When an O atom (bonded to 3 Hf at 1.97 to 2.66 Å; 2.8 Å from the defect's centre; 2.5 Å into the amorphous HfO2 from the SiO2/HfO2 interface nearest the channel's upper face) at an O vacancy (charge 0; 2.9 Å into the amorphous HfO2 from the SiO2/HfO2 interface nearest the channel's upper face) in a stack of HfO2/SiO2 gate stack on Si(110) is calculated with r2SCAN ΔSCF on HSE06 geometries (remark: atoms' shifts narrowly missed their lab check; one small model of the interface; not converged with the cell's size), the core-level O 1s binding-energy shift (relative to the same atom without the defect) is -0.04 eV.

When an O atom (neighbours In at 2.07 Å (which has 5 O), In at 2.08 Å (5 O), In at 2.08 Å (6 O)) in amorphous indium zinc oxide with an atomic In:Zn ratio of 5:1 (melt-quench model no. 6, without defects) is calculated with r2SCAN ΔSCF (remark: not checked against measurements; a learned potential made the glass), the core-level O 1s binding-energy shift (relative to its element's mean in the defect-free film) is -0.16 eV.

We ran HSE06 ΔSCF on r2SCAN geometries on the O atom (of those within 4 Å) whose 1s level changes most at an O vacancy (charge +2) in amorphous gallium zinc oxide with an atomic Ga:Zn ratio of 2:1 (remark: not checked against measurements; a learned potential made the glass; without the cell's charged background, about 0.2 eV higher per unit of positive charge; some sites include a lasting rearrangement of the glass) and found that its core-level O 1s binding-energy shift (relative to its element's mean in the defect-free film, mean over 34 sites) is 0.43 eV, its core-level O 1s binding-energy shift (relative to its element's mean in the defect-free film, lowest of 34 sites) is -0.64 eV, its core-level O 1s binding-energy shift (relative to its element's mean in the defect-free film, highest of 34 sites) is 1.32 eV, its core-level O 1s binding-energy shift (relative to its element's mean in the defect-free film, mean over the 14 sites where it's bonded to 2 Ga and 1 Zn) is 0.33 eV, its core-level O 1s binding-energy shift (relative to its element's mean in the defect-free film, mean over the 3 sites where it's bonded to 2 Ga and 2 Zn) is 0.43 eV and its core-level O 1s binding-energy shift (relative to its element's mean in the defect-free film, mean over the 9 sites where it's bonded to 3 Ga) is 0.81 eV.

When an O atom (neighbours Ga at 1.87 Å (which has 4 O), Ga at 1.90 Å (3 O), Zn at 2.05 Å (4 O); 2.06 Å from the defect) at an O vacancy (charge 0; the missing O was bonded to 2 Ga and 1 Zn; nearest metals Ga at 1.4 Å, Zn at 1.9 Å, Ga at 2.0 Å, Ga at 3.3 Å and Ga at 3.4 Å) in amorphous gallium zinc oxide with an atomic Ga:Zn ratio of 1:1 is calculated with HSE06 ΔSCF on r2SCAN geometries (remark: not checked against measurements; a learned potential made the glass), the core-level O 1s binding-energy shift (relative to its element's mean in the defect-free film) is -0.50 eV.

When an O atom (of a hydroxyl; neighbours Ga at 2.00 Å (which has 5 O), In at 2.14 Å (6 O); H at 1.022 Å; 1.02 Å from the defect) at interstitial H (charge -1; as a hydroxyl; nearest metals In at 2.3 Å, Ga at 2.5 Å, Ga at 2.6 Å, Ga at 2.7 Å and Zn at 3.0 Å) in amorphous In-Ga-Zn oxide (In:Ga:Zn = 2:3:1) is calculated with r2SCAN ΔSCF (remark: a learned potential made the glass; metals trap two of the electrons, and in HSE06 such forms are almost never as stable as charge +1; includes a lasting rearrangement of the glass; without the cell's charged background, about 0.2 eV higher per unit of positive charge), the core-level O 1s binding-energy shift (relative to its element's mean in the defect-free film) is -0.06 eV.

We ran r2SCAN ΔSCF on r2SCAN+rVV10 geometries on an O atom (bonded to Ru; one of 3 alike) of intact adsorbed RuO4 on aminated (001) surface of monoclinic HfO2 with 3.8 bridging NH2 and 3.8 bridging OH groups per nm² (at a coverage of 0.95/nm²) (remark: not checked against measurements; the surface is metastable, as it has a lower form; less sure, as electrons probably drifted into a level that the hole pulls down) and found that its core-level O 1s binding-energy shift (relative to O bonded to Ru in gaseous RuO4) is -2.84 eV and its final-state (screening) part of the O 1s shift (relative to O bonded to Ru in gaseous RuO4) is -2.53 eV.

We ran r2SCAN ΔSCF on P on Si's site next to Si on Hf's site in HfSiO4 (I41/amd) (charge +1, atom: O with 1 P at 1.51 Å and 1 Hf at 2.10 Å, 1.5 Å from the defect) (remark: such values missed their lab check) and found that its core-level O 1s binding-energy shift (relative to the perfect crystal) is 0.67 eV, its initial-state part of the O 1s shift (relative to the perfect crystal) is 0.43 eV and its final-state (screening) part of the O 1s shift (relative to the perfect crystal) is 0.24 eV.

We ran PBEsol ΔSCF on r2SCAN+rVV10 geometries on an O atom (bonded to Ru; accepting an H bond from N; one of 2 alike) of intact adsorbed RuO4 on NH-terminated TiN(111) (1 ML of NH on the sites of the next N layer) (at a coverage of 1.08/nm²) (remark: not checked against measurements; an idealized termination; a bond of the surface opens) and found that its core-level O 1s binding-energy shift (relative to O bonded to Ru in gaseous RuO4, after adding the adsorbate-free surface's work function) is -7.16 eV.

When a nearest-neighbor Ca(Al)–F(O) pair in α-Al2O3 (R-3c) (charge 0, atom: O with 3 Al at 1.78 to 1.92 Å and 1 Ca at 2.06 Å, 2.1 Å from the defect) is calculated with r2SCAN ΔSCF (remark: such values missed their lab check), the core-level O 1s binding-energy shift (relative to the perfect crystal) is -0.72 eV, the initial-state part of the O 1s shift (relative to the perfect crystal) is -0.82 eV and the final-state (screening) part of the O 1s shift (relative to the perfect crystal) is 0.10 eV.

When an O atom (neighbours Ga at 1.79 Å (which has 4 O), In at 2.09 Å (6 O), In at 2.17 Å (5 O); 2.4 Å from the defect) at interstitial H (charge -1; as H on metal; nearest metals In at 1.7 Å, In at 2.1 Å, In at 2.9 Å, Ga at 3.0 Å and In at 3.6 Å) in amorphous indium gallium oxide with an atomic In:Ga ratio of 3:1 is calculated with r2SCAN ΔSCF (remark: not checked against measurements; a learned potential made the glass; usually not the lowest form at this charge; includes a lasting rearrangement of the glass; without the cell's charged background, about 0.2 eV higher per unit of positive charge), the core-level O 1s binding-energy shift (relative to its element's mean in the defect-free film) is 0.18 eV.

We ran PBEsol ΔSCF on r2SCAN geometries on an O atom (bonded to 1 W at 1.94 Å and 2 Zr at 2.13 to 2.18 Å; 3.2 Å from the defect's centre; 2.0 Å into the orthorhombic Hf0.5Zr0.5O2 from the electrode's outer plane that the polarization points towards) at interstitial N (in the electrode's outer plane that the polarization points towards) in a stack of orthorhombic Hf0.5Zr0.5O2 film between (001)-oriented tungsten electrodes, with 6.0 extra oxygen atoms per square nanometer (remark: atoms' shifts narrowly missed their lab check; one small model of the interface; the stack has a lower, rebuilt form; atoms move off their sites) and found that its core-level O 1s binding-energy shift (relative to the same atom without the defect) is 0.20 eV, its initial-state part of the O 1s shift (relative to the same atom without the defect) is 0.21 eV and its final-state (screening) part of the O 1s shift (relative to the same atom without the defect) is -0.01 eV.

We ran LAK ΔSCF on r2SCAN geometries on an O atom (neighbours Ga at 1.84 Å (which has 4 O), Zn at 1.91 Å (4 O), Ga at 1.94 Å (5 O)) in amorphous gallium zinc oxide with an atomic Ga:Zn ratio of 1:2 (melt-quench model no. 4, without defects) (remark: not checked against measurements; a learned potential made the glass) and found that its core-level O 1s binding-energy shift (relative to its element's mean in the defect-free film) is -0.12 eV.

We ran r2SCAN ΔSCF on HSE06 geometries on an O atom (bonded to 3 Al at 1.78 to 1.94 Å; 3.5 Å from the defect's centre; 3.7 Å into the amorphous Al2O3 from the other interface) at an O vacancy (charge 0; 4.4 Å into the amorphous Al2O3 from the interface) in a stack of amorphous Al2O3 on amorphous SiO2 (remark: atoms' shifts narrowly missed their lab check; one small model of the interface; includes a wider rearrangement of the stack; atoms move off their sites) and found that its core-level O 1s binding-energy shift (relative to the mean line inside the amorphous Al2O3 without the defect) is 0.23 eV.

When an O atom (bonded to 1 H at 0.98 Å, 1 In at 2.06 Å and 1 Ga at 2.12 Å; bonded to the added H; 1.6 Å into the amorphous InGaZnO4 from the interface) at a Ga vacancy with added H (charge +2; spin moment 2 μB; 2.2 Å into the amorphous InGaZnO4 from the interface) in a stack of amorphous InGaZnO4 with an amorphous SiO2 overlayer (model #2) is calculated with r2SCAN ΔSCF on HSE06 geometries (remark: atoms' shifts narrowly missed their lab check; one small model of the interface; the mean of any spin-split line; includes a wider rearrangement of the stack; atoms move off their sites), the core-level O 1s binding-energy shift (relative to the same atom without the defect) is 1.72 eV.

When an O atom (in ClHInO; bonded to H and In, and to Ga of the surface; donating an H bond to O) of the adsorbed product of the step O-InCl2* + H2O → O-InCl(OH)* + HCl (earlier: InCl3 monomer binds at O-H and loses Cl as HCl) on a-InGaZnO4 with OH coverage of 6.9 nm⁻² (at a coverage of 0.86/nm²) is calculated with PBEsol ΔSCF on r2SCAN+rVV10 geometries (remark: not checked against measurements; one small patch, and a learned potential made the glass; the surface is metastable, as it has a lower form; the product may have lower forms), the core-level O 1s binding-energy shift (relative to O bonded to 2 H in gaseous H2O) is -4.08 eV.

We ran PBEsol ΔSCF on HSE06 geometries on an O atom (bonded to 1 H at 0.97 Å and 3 Zr at 2.16 to 2.37 Å; bonded to the added H; 4.5 Å into the amorphous ZrO2 from the interface) at interstitial H (charge +1; 4.6 Å into the amorphous ZrO2 from the interface) in a stack of all-amorphous ZrO2-on-SiO2 stack (remark: atoms' shifts narrowly missed their lab check; one small model of the interface) and found that its core-level O 1s binding-energy shift (relative to the mean line inside the amorphous ZrO2 without the defect) is 1.77 eV, its initial-state part of the O 1s shift (relative to the mean line inside the amorphous ZrO2 without the defect) is 1.03 eV and its final-state (screening) part of the O 1s shift (relative to the mean line inside the amorphous ZrO2 without the defect) is 0.74 eV.

We ran HSE06 ΔSCF on an O atom (bonded to 2 Al at 1.79 to 1.98 Å and 1 Zr at 2.04 Å; 4.8 Å from the defect's centre; 0.2 Å into the amorphous Al2O3 from the interface) at an O vacancy (charge 0; 0.9 Å into the amorphous Al2O3 from the interface) in a stack of amorphous ZrO2 on amorphous Al2O3 (remark: atoms' shifts narrowly missed their lab check; one small model of the interface; includes a wider rearrangement of the stack; includes this model's interface dipole) and found that its core-level O 1s binding-energy shift (relative to the mean line inside the amorphous ZrO2 without the defect) is 0.31 eV.

We ran HSE06 ΔSCF on an O atom (bonded to 3 Al at 1.82 to 2.11 Å; 4.7 Å from the defect's centre; 6.7 Å into the amorphous Al2O3 from the interface) at an O vacancy (charge +2; 3.8 Å into the amorphous Al2O3 from the interface) in a stack of Al2O3 on Si(001) (remark: atoms' shifts narrowly missed their lab check; one small model of the interface; includes a wider rearrangement of the stack; an unsure alignment) and found that its core-level O 1s binding-energy shift (relative to the mean line inside the amorphous Al2O3 without the defect) is 0.97 eV.

When an O atom (bonded to 1 Ga at 1.82 Å and 2 Zn at 1.84 to 1.93 Å; 4.4 Å from the defect's centre; 1.3 Å into the amorphous InGa3Zn2O8 from the interface) at an O vacancy with added N (charge -1; 1.0 Å into the amorphous HfO2 from the interface) in a stack of all-amorphous HfO2-on-InGa3Zn2O8 stack is calculated with r2SCAN ΔSCF on HSE06 geometries (remark: atoms' shifts narrowly missed their lab check; one small model of the interface), the core-level O 1s binding-energy shift (relative to the mean line inside the amorphous InGa3Zn2O8 without the defect) is -1.10 eV.

We ran PBEsol ΔSCF on HSE06 geometries on an O atom (bonded to 2 Si at 1.64 to 1.68 Å with an angle of 135°; 3.0 Å from the defect's centre; 0.4 Å into the Si from the interface) at a Si vacancy (charge -1; spin moment 1 μB; 2.1 Å into the Si from the interface) in a stack of 1.5% biaxially compressed SiO2/Si(001) (remark: atoms' shifts narrowly missed their lab check; one small model of the interface; the mean of any spin-split line) and found that its core-level O 1s binding-energy shift (relative to the same atom without the defect) is -0.67 eV.

We ran HSE06 ΔSCF on r2SCAN+rVV10 geometries on an O atom (in C5H7O2; bonded to C; accepting 2 H bonds from O) of reacted acetylacetone (enol) (split into C5H7O2 (on Zr) and H (on O)) on hydroxylated monoclinic ZrO2(001), with 7.5 bridging OH per nm² (coverage 0.93 per nm²) (remark: not checked against measurements; other products may be lower) and found that its core-level O 1s binding-energy shift (relative to O bonded to C in gaseous Hacac) is -1.16 eV.

When an O atom (in a molecule with no bond to the surface; bonded to C and Si; one of 3 alike) of intact adsorbed SiPh(OMe)3 on α-cristobalite SiO2(101) with 2.4 OSiMe3 and 2.4 OH per nm² (coverage 0.61 per nm²) is calculated with PBEsol ΔSCF on r2SCAN+rVV10 geometries (remark: not checked against measurements; one of several forms of this termination), the core-level O 1s binding-energy shift (relative to O bonded to C and Si in gaseous SiPh(OMe)3) is -0.41 eV.

We ran LAK ΔSCF on r2SCAN geometries on an O atom (neighbours Ga at 1.83 Å (which has 4 O), Ga at 1.87 Å (4 O), Ga at 1.91 Å (5 O); 3.2 Å from the defect) at an O vacancy (charge +2; the missing O was bonded to 3 Ga; nearest metals Ga at 1.8 Å, Ga at 2.1 Å, Ga at 2.4 Å, Ga at 2.8 Å and Ga at 3.3 Å) in amorphous Ga2O3 (remark: not checked against measurements; a learned potential made the glass; the structure isn't a minimum in HSE06; includes a lasting rearrangement of the glass; without the cell's charged background, about 0.2 eV higher per unit of positive charge) and found that its core-level O 1s binding-energy shift (relative to its element's mean in the defect-free film) is 0.64 eV.

When a nearest-neighbor Be(Si)–O(i) pair in 4H-SiC (4H polytype, charge -2, on the Si site with 4 C at 1.89 to 1.90 Å, atom: O with 1 C at 1.43 Å, 1 Be at 1.53 Å and 1 Si at 1.82 Å, part of the defect) is calculated with HSE06 ΔSCF on r2SCAN geometries (remark: such values missed their lab check), the core-level O 1s binding-energy shift (relative to O on C's site at charge +2) is -4.07 eV.

We ran PBEsol ΔSCF on HSE06 geometries on an O atom (bonded to 1 H at 0.98 Å, 1 Zr at 2.25 Å and 2 Hf at 2.27 Å; bonded to the added H; 4.4 Å into the amorphous Hf0.5Zr0.5O2 from the SiO2/Hf0.5Zr0.5O2 interface nearest the channel's upper face) at interstitial H (charge +1; 4.9 Å into the amorphous Hf0.5Zr0.5O2 from the SiO2/Hf0.5Zr0.5O2 interface nearest the channel's upper face) in a stack of Hf0.5Zr0.5O2/SiO2 gate stack on Si(001) (remark: atoms' shifts narrowly missed their lab check; one small model of the interface; a final state kept from drawing electrons into an empty level; without the defect, a final state kept from drawing electrons into an empty level) and found that its core-level O 1s binding-energy shift (relative to the same atom without the defect) is 1.99 eV, its initial-state part of the O 1s shift (relative to the same atom without the defect) is 1.26 eV and its final-state (screening) part of the O 1s shift (relative to the same atom without the defect) is 0.73 eV.

We ran PBEsol ΔSCF on r2SCAN+rVV10 geometries on an O atom (bonded to C, and to La of the surface; accepting an H bond from O) of intact adsorbed acetylacetone (enol) on hydroxylated hexagonal La2O3(0001) (10.0 OH/nm²) (at a coverage of 0.83/nm²) (remark: not checked against measurements; one of several forms of this termination; the surface is metastable, as it has a lower form; at best metastable, as a reacted form is lower; a bond of the surface opens; a little less sure, as it converged slowly) and found that its core-level O 1s binding-energy shift (relative to O bonded to C in gaseous Hacac) is -2.77 eV.

We ran PBEsol ΔSCF on r2SCAN geometries on a nearest-neighbor Y(Sn)–Y(Sn) pair in alpha-SnO (charge +2, atom: O with 2 Y at 2.12 to 2.19 Å, 1 Sn at 2.20 Å and 1 O at 2.70 Å, part of the defect) (remark: such values missed their lab check) and found that its core-level O 1s binding-energy shift (relative to the perfect crystal) is -0.11 eV.

When an O atom (neighbours Zn at 2.02 Å (which has 3 O), Zn at 2.11 Å (4 O), In at 2.20 Å (5 O), In at 2.22 Å (5 O); 3.0 Å from the defect) at an O vacancy holding one H (charge +1; as H on metal; the missing O was bonded to 4 Zn; nearest metals Zn at 1.9 Å, Zn at 2.0 Å, Zn at 2.2 Å, Zn at 2.3 Å and Zn at 2.7 Å) in amorphous In-Zn oxide (In:Zn = 1:5) is calculated with HSE06 ΔSCF on r2SCAN geometries (remark: not checked against measurements; a learned potential made the glass; without the cell's charged background, about 0.2 eV higher per unit of positive charge), the core-level O 1s binding-energy shift (relative to its element's mean in the defect-free film) is 0.22 eV.

We ran HSE06 ΔSCF on an O atom (bonded to 2 Si at 1.63 to 1.64 Å with an angle of 143°; 4.3 Å from the defect's centre; 0.6 Å into the amorphous SiO2 from the Si0.75Ge0.25/SiO2 interface at the channel's upper face) at a Si vacancy with added H (charge 0; spin moment 1 μB; 2.7 Å into the Si0.75Ge0.25 from the Si0.75Ge0.25/SiO2 interface at the channel's upper face) in a stack of HfO2/SiO2 gate stack on Si0.75Ge0.25(001) biaxially strained to Si (remark: atoms' shifts narrowly missed their lab check; one small model of the interface; the alloy is an ordered stand-in; the mean of any spin-split line) and found that its core-level O 1s binding-energy shift (relative to the same atom without the defect) is 0.01 eV.

When an O atom (bonded to 2 Ga at 1.83 to 2.12 Å and 2 Zn at 2.00 to 2.03 Å; 1.8 Å from the defect's centre; 3.8 Å into the amorphous InGaZnO4 from the interface) at an O vacancy (charge +2; 3.9 Å into the amorphous InGaZnO4 from the interface) in a stack of all-amorphous Al2O3-on-InGaZnO4 stack is calculated with HSE06 ΔSCF (remark: atoms' shifts narrowly missed their lab check; one small model of the interface; includes a wider rearrangement of the stack; an unsure alignment), the core-level O 1s binding-energy shift (relative to the mean line inside the amorphous InGaZnO4 without the defect) is 0.42 eV.

When an O atom (bonded to 2 Si at 1.61 Å with an angle of 146°; 3.5 Å from the defect's centre; 5.0 Å into the amorphous SiO2 from the interface) at an O vacancy (charge 0; 3.4 Å into the amorphous SiO2 from the interface) in a stack of SiO2-capped Si0.75Ge0.25(110) pseudomorphically strained to silicon is calculated with HSE06 ΔSCF (remark: atoms' shifts narrowly missed their lab check; one small model of the interface), the core-level O 1s binding-energy shift (relative to the same atom without the defect) is -0.11 eV.

We ran PBEsol ΔSCF on r2SCAN+rVV10 geometries on an O atom (in CO2; bonded to C, and to Si of the surface) of reacted CO2 (inserted into a surface Si-Si bond) on F-covered Si(100)-p(2×1) with all dimers doubly occupied (one F per dimer Si) (at a coverage of 0.85/nm²) (remark: not checked against measurements; other products may be lower) and found that its core-level O 1s binding-energy shift (relative to O bonded to C in gaseous CO2) is -3.04 eV.